Compound  Space group  Theory  ε1 at 633 nm  Im(ε) at 633 nm
Eu₂Sc₂Ge₂O  I4/mmm, tetragonal  DFT (r2SCAN)  4.5  14
Ti₄CuInC₂  P6̄m2, hexagonal  DFT (r2SCAN)  5.5  15
AgCoSe₄  P2/m, monoclinic  DFT (r2SCAN)  -0.24  15
AuZn2Sn  Cm  DFT (r2SCAN)  -20  25
NbMoCo₆  P6̄m2, hexagonal  DFT (r2SCAN)  10  50
Ca₃Ag₄Si₂  C2/m, monoclinic  DFT (r2SCAN)  -3.9  21
Ti2NiRh2  Cmc21  DFT (r2SCAN)  7.6  29
Mg₂Rh₃Sb  Cmmm, orthorhombic  DFT (r2SCAN)  1.4  16
Mg₅Pt₂Ag  Pbam, orthorhombic  DFT (r2SCAN)  -20  9.1
PtIr₂Te₆  C2/m, monoclinic  r²SCAN+rVV10  11  19
Ti₅Si₃B  P6₃/mcm, hexagonal  DFT (r2SCAN)  5.9  21
SrYAg₁₀  Pmmm, orthorhombic  DFT (r2SCAN)  -13  7.0
ordered Mg₂PtGe₀.₅Si₀.₅  P6̄m2, hexagonal  DFT (r2SCAN)  6.9  19
Sc₃SnSe₂  Immm, orthorhombic  DFT (r2SCAN)  5.0  13
Mg15Cu  P-6m2  DFT (r2SCAN)  -34  10
Ti₂VGa  P4/mmm, tetragonal  DFT (r2SCAN)  7.5  23
NbWMn₄  F4̄3m, cubic  DFT (r2SCAN)  1.9  30
HfSnSe₄  C2/m, monoclinic  r²SCAN+rVV10  8.9  9.0
Ag₃TeSe  R3̄m, rhombohedral  r²SCAN+rVV10  6.1  3.4
Ni₂AuZn₃  P4/mmm, tetragonal  DFT (r2SCAN)  -8.6  11
MgMoFe₄  F4̄3m, cubic  DFT (r2SCAN)  6.3  24
Ca3Ag2Au  Cmmm  DFT (r2SCAN)  -6.1  7.8
Cu6Zn6Sn  Immm  DFT (r2SCAN)  -27  22
Ti2WPd  P4/mmm  DFT (r2SCAN)  -3.0  42